First-principles data

Q: What does r2SCAN give for a neutral tantalum-on-platinum antisite ($\mathrm{Ta_{Pt}}$) in Pt$_{2}$Se$_{10}$Sn$_{2}$Ta (P$\bar{3}$m1, trigonal) (45-atom supercell)?
A: The DOS near E$_{F}$ (about ±0.4 eV) is 0.248 states/eV per atom.

Q: What does HSE06 give for P$_{6}$Sc$_{5}$Zr (C2/m, monoclinic) (remark: doubtful)?
A: The DOS near E$_{F}$ (about ±0.4 eV) is 0.163 states/eV per atom.